First-principles data

DFT (PBE) predicts that VNbN$_{2}$(11-20) surface (space group P3m1) (9.3 Å slab) has a surface energy σ of 1.40 J/m².

MACE-MPA-0 (machine-learned potential) gives CaAgNiP$_{2}$(100) surface (space group I-4m2) (8.1 Å slab) a surface energy σ of 0.75 J/m².

WC predicts that W2MoSi6 (space group Fmmm) has a DOS within ~0.4 eV of E$_{F}$ of 0.130 states/eV per atom.

PW91 predicts that TiPdSi$_{2}$(100) surface (space group Pmn2$_{1}$) (7.8 Å slab) has a DOS within ~0.2 eV of E$_{F}$ of 0.469 states/eV per atom.

DFT (PBE) gives Si substituting for Al (Si$_\text{Al}$) in scandium aluminate (space group R32) (1 in every 8 substituted) (remark: doubtful: it includes the strain energy of another functional's geometry) a substitution energy E$_{sub}$ of 3.63 eV.

DFT (PBE) predicts that the (11-20) surface of Y2O2Se (space group P-3m1) (5.8 Å film) has an IP of 4.20 eV.

DFT (PBEsol) predicts that FeScInS4 (space group Imma) (remark: doubtful: it includes the strain energy of another functional's geometry) has a mixing energy relative to FeIn$_{2}$S$_{4}$ and FeSc$_{2}$S$_{4}$ in the Fd-3m structure of 19.31 meV per atom.

DFT (PBEsol) predicts that N substituting for O (N$_\text{O}$) (site 2 of 4) in CdZn$_{2}$O$_{3}$ (space group R3) (with 4.17% nitrogen) (remark: doubtful: the k-mesh, or the interpolation on it, may be too coarse) has a total spin moment per cell of 0.500 μ_B and a largest atomic spin magnetic moment of 0.112 μ_B.